Computed values

With r2SCAN, we obtain for the Σ61 (954)[-111] symmetric tilt grain boundary in fcc Cu (remark: a lower structure may exist) a shortest copper-copper distance of 2.32 Å.